bare α-Al2O3(0001), reaction BCl3 → BCl2* + Cl* (dissociative adsorption), 1.37 nm² cell by r²SCAN+rVV10 => net charge of the reacting O atom from Bader analysis of the transition state -1.71 e, net charge of the reacting Al atom from Bader analysis of the transition state 2.56 e, net charge of the reacting B atom from Bader analysis of the transition state 2.18 e, net charge of the reacting Cl atom from Bader analysis of the transition state -0.75 e
(101) surface of α-cristobalite SiO₂ with 4.9 Q³ silanols per nm², reaction Al-O-H* + ZrCl4 → Al-O-ZrCl3* + HCl (next cycle's ligand exchange; following O-H* + AlMe3 → O-AlMe2* + CH4 and then O-AlMe2* + H2O → O-AlMe(OH)* + CH4 and then O-AlMe(OH)* + H2O → O-Al(OH)2* + CH4; the grafted Al is bonded to one O and one OH of the surface), 1.63 nm² surface cell by r²SCAN+rVV10 (remark: the starting surface has a lower form; charges from the smooth valence density) => atoms-in-molecules (Bader) charge on the reacting oxygen in the activated complex -1.39 e, atoms-in-molecules (Bader) charge on the reacting hydrogen in the activated complex 0.45 e, atoms-in-molecules (Bader) charge on the reacting zirconium in the activated complex 2.48 e, atoms-in-molecules (Bader) charge on the reacting chlorine in the activated complex -0.44 e
hydroxylated bixbyite In₂O₃(111) surface with a bridging OH density of 3.4 nm⁻², reaction O-H* + Ta(NMe2)5 → O-Ta(NMe2)4* + HNMe2 (first ligand exchange), surface cell area 1.78 nm² by r²SCAN+rVV10 => net charge of the reacting O atom from Bader analysis of the transition state -1.30 e, net charge of the reacting H atom from Bader analysis of the transition state 0.56 e, net charge of the reacting Ta atom from Bader analysis of the transition state 2.76 e, net charge of the reacting N atom from Bader analysis of the transition state -1.21 e
hydroxylated monoclinic HfO₂ (1̄11) with terminal and bridging OH densities of 2.3 and 2.3 nm⁻² respectively, reaction O-H* + O-GaMe2* → (O)2GaMe* + CH4 (later ligand exchange; following O-H* + GaMe3 → O-GaMe2* + CH4; the grafted Ga is bonded to one O and one OH of the surface), 1.31 nm² surface cell by r²SCAN+rVV10 (remark: charges from the smooth valence density) => atoms-in-molecules (Bader) charge on the reacting oxygen in the activated complex -1.25 e, atoms-in-molecules (Bader) charge on the reacting hydrogen in the activated complex 0.42 e, atoms-in-molecules (Bader) charge on the reacting gallium in the activated complex 1.59 e, atoms-in-molecules (Bader) charge on the reacting carbon in the activated complex -0.40 e